DFT-r2SCAN predicts that the (110) surface of Sc3ZrCu2 in P4/mmm has a work function of 3.48 eV.

r2SCAN+rVV10 gives the (212) surface of BaCdSe2 in Pnma a surface energy of 0.59 J/m2.

harmonic phonons in HSE06 (with PBEsol+U's Born charges) predicts that MgFeSi2O6 in C2/c has a highest phonon at Γ without the LO shift by HSE06 of 1059 cm⁻¹, a most imaginary phonon (negative, or 0 if there is none) by HSE06 of -26 cm⁻¹, a lowest optical phonon at Γ (negative if imaginary) by HSE06 of 112 cm⁻¹, a lowest phonon among the waves that double the cell (negative if imaginary) by HSE06 of -26 cm⁻¹ and a top of the phonon spectrum by HSE06 of 1150 cm⁻¹.

phonons alone in PBEsol, with the spins held in order, at 300 K gives B2 FeCo in Pm-3m a phonon-limited resistivity at 300 K of 2.37 μΩ cm and a phonon-limited mean free path of electrons at 300 K of 60.9 nm. In the lab, FeCo (phase not stated) shows a resistivity of 7 μΩ cm (298 K).

DFT-r2SCAN gives Zr2TiC2 in C2/m a density of 5.80 g/cm³, an energy above competing phases of 65 meV/atom, a cohesive energy of 7.08 eV/atom and a states at Fermi level of 0.35 per eV per atom.

anisotropic Eliashberg theory in r2SCAN predicts that Dy2InGe2 in P4/mbm has a superconducting temperature by anisotropic Eliashberg theory in r2SCAN, with any correction for spin-orbit coupling of 2.2 K.

a fit to the RPA's screening (on r2SCAN's bands) gives Sc4Ge3O12 in P-1 an inverse range of the screening of 1.47 Å⁻¹.

r2SCAN+rVV10 gives Mg4ZnIn3 in P4/mmm a plasma frequency along a of 9.09 eV, a plasma frequency along b of 9.09 eV, a plasma frequency along c of 8.19 eV and a highest plasma frequency of any direction of 9.09 eV.

r2SCAN+U gives Tl2TiO3 in Pnma a Debye mean of the sound speeds of 1.59 km/s, a highest sound speed in any direction of 2.78 km/s, a lowest sound speed in any direction of 1.17 km/s, an acoustic impedance of a polycrystal of 18.0 MRayl and a least lattice thermal conductivity at 300 K by Cahill's model of 0.40 W/(m K).

r2SCAN+rVV10 gives Pm4HgS2 in R-3m an energy of formation of -1.45 eV/atom.

a photodiode's simulation (drift-diffusion, with HSE06's gap and AMSET on r2SCAN's bands) gives BaGe7N10 in Pc (remark: for evenly absorbed light, since the calculation absorbs none) a photodiode bandwidth of 0.07 GHz and a saturation current density of 23.9 A/cm².

DFT-r2SCAN predicts that MnFeB3 in Cmcm has a density of 6.04 g/cm³, an energy above competing phases of 29 meV/atom, a cohesive energy of 5.57 eV/atom and a states at Fermi level of 0.25 per eV per atom.